DFT results

With rev-vdW-DF2, we obtain for Cu(CH3NC(CH3)NCH2)* → Cu* + CH3NC(CH3)NCH2* at the Al/Cu-terminated η2-CuAl(001) surface, with axes labelled so that b < c < a a r(Cu···N) of the scissile bond in the transition structure of 2.89 Å, a magnitude of the imaginary vibrational wavenumber at the saddle point, slab kept rigid of 49 cm⁻¹, a net atomic Bader charges summed over the adsorbate in the transition state of -1.95 e and a ΔE_ZPE‡ for the forward reaction of -0.02 eV. Calculations on an intermediate of the gas-phase ligand exchange Rh(C2H4)2(acac) + GeH4 → RhH(C2H4)2 + GeH3OC(CH3)(CHC(CH3)(O)) (singlet, whose only reacting bonds are the old Rh-O and the new Rh-H; acac: acetylacetonate) with ωB97M-V//ωB97X-D3(BJ) (remark: not checked against measurements) yield a relative enthalpy at 298 K (vs. separated reactants) of -5.5 kJ/mol. With HSE06, we obtain for tantalum replacing magnesium in normal spinel magnesium aluminium oxide (remark: spin-orbit coupling matters here, and is left out; less sure for a partly filled d or f shell; a charge may not be stable; the host's gap may be too narrow) a (-/2-) CTL above the VBM of 7.13 eV and a (-/2-) CTL below the CBM of 0.05 eV. Calculations on the surface reaction SiH2I2_ad → SiHI2_ad + H_ad on Si-terminated CoSi2(111) in the presence of 9.0 coadsorbed Cl per nm² (1.12 nm² of surface per periodic cell) with r2SCAN+rVV10//rev-vdW-DF2 (remark: the same calculation in rev-vdW-DF2 missed its lab check on clean surfaces' barriers; the surface itself rearranges; the layer rearranges into a higher form than its reference, and a lower one may exist; may include a further rebuilding of the surface) yield a forward activation barrier from the adsorbed reactant of 2.71 eV, a reverse barrier height, Eb,rev, from products at infinite separation on the surface of 2.00 eV and a saddle-point energy with respect to the gaseous reactant of 2.31 eV. With r2SCAN+rVV10, we obtain for the reaction O-H* + O-Al(OH)2* → (O)2Al(OH)* + H2O (condensation; following O-H* + AlMe3 → O-AlMe2* + CH4 and then O-AlMe2* + H2O → O-AlMe(OH)* + CH4 and then O-AlMe(OH)* + H2O → O-Al(OH)2* + CH4; the grafted Al is bonded to one O and one OH of the surface) on (0001) surface of α-Al2O3, hydroxylated with 15.3 bridging OH per nm² (calculated in a cell of 1.37 square nanometers) a slab HOMO energy vs. vacuum before reaction of -5.74 eV, an E_LUMO of the slab vs. vacuum (before the step) of -0.69 eV and a change in the slab's outward dipole per supercell on going from the initial surface to the saddle point of -0.31 e Å. Calculations on a single Ti adatom on clean NiSi(010) (Pnma setting with b as the shortest axis) with r2SCAN+rVV10 (remark: this method missed its lab check on barriers; the adatom is metastable, as it's lower once it enters or rearranges the surface; it may sink or react before it hops; a lower route may have been missed; probably depends on the cell's size; the thin slab distorts; the surface is metastable, as it has a lower form) yield an Ed (hopping, easiest direction) of 1.405 eV. Calculations on the splitting of the Si–Si bond of the Si model cluster Si(OH)3-Si(OH)3 on reaction with the HF2⁻ anion under aqueous conditions (plus 3 explicit H2O, etchant conc. 1 M, proceeding associatively) with LC-ωPBE-D3(BJ)/SMD//B3LYP-D4 (remark: this method missed its lab check) yield a G_rel of the reactant complex (RC) at 25 °C, with the infinitely separated reactants set to zero of 13.3 kJ/mol, a G_rel of the 1st TS (forming Si–F bond, 25 °C, zero at separated reactants) of 36.3 kJ/mol, a free-energy difference at 25 °C (first intermediate, an adduct, minus separated reactants) of 21.0 kJ/mol, a Gibbs free energy of TS2 (Si–Si bond cleavage) relative to the separated reactants at 25 °C of 93.8 kJ/mol, a Gibbs free energy of the second intermediate (bond cleaved, new group on the central atom) relative to the separated reactants at 25 °C of 58.9 kJ/mol and a free energy of the third activated complex (H transfer) relative to the sum of the individual reactant free energies at 25 °C of 60.2 kJ/mol. With r2SCAN, we obtain for TaAl3 (tantalum trialuminide) (#139) (D0₂₂, uniaxial tension along [111], other stresses relaxed) (remark: past the first instability in r2SCAN) a lowest vibrational frequency of a small supercell strained 15% in tension (rigid translations removed, imaginary shown as negative) of -1.43 THz and a lowest vibrational frequency of a small supercell strained 17.5% in tension (rigid translations removed, imaginary shown as negative) of -2.49 THz.